NaAg2AsO4 in I-42m, (100) surface plane, 9.9 Å film | HISS | electron affinity: 4.4 eV
FeCo4 in P-3m1 | PET-OMat-S (machine-learned potential) | elastic tensor component C44: 53.17 GPa | isotropic Poisson ratio (VRH): 0.074 | polycrystalline longitudinal elastic wave velocity v_l: 4.003 km s⁻¹ | isotropic aggregate V_S: 2.715 km s⁻¹ | θ_D^el: 397.1 K
Ag5Cu in Cm | PBEsol | minimum optical phonon frequency ω_min at the Γ point (imaginary modes negative): 49.04 cm^-1
TaRu5Si4 in P4/mmm, (101) surface, 11.4 Å film | HSE06 (remark: doubtful: it includes the strain energy of another functional's geometry) | surface formation energy: 2.9 J m-2